Calculated properties

compound; space group; functional; ρ [g/cm3]; total DOS at the Fermi energy [per eV per atom]
TaW4; I4/m; OFR2; 18.99; 0.36